DFT results

Within HSE06 on r2SCAN geometries, a Ga atom (neighbours O at 1.82, 1.82, 1.85 and 1.88 Å; nearest metal Zn at 2.88 Å; 4.63 Å from the defect) at an O vacancy holding one H (charge 0; as H on metal; the missing O was bonded to 1 Ga and 2 Zn; nearest metals Ga at 1.7 Å, Zn at 2.0 Å, Zn at 2.1 Å, Ga at 2.9 Å and Zn at 3.3 Å) in amorphous Ga-Zn-O with Ga:Zn = 1:1 (remark: not checked against measurements; a learned potential made the glass; it may ionize in a larger cell; this method's Ga and In couplings were 30 to 70% too small in two measured radicals; the isotropic part lacks core polarization; this form is never the stable one in HSE06) is found to have an isotropic ⁶⁹Ga hyperfine coupling of 101 MHz, a principal ⁶⁹Ga hyperfine value (smallest in size) of 98.0 MHz, a principal ⁶⁹Ga hyperfine value (middle in size) of 98.0 MHz and a principal ⁶⁹Ga hyperfine value (largest in size) of 108 MHz.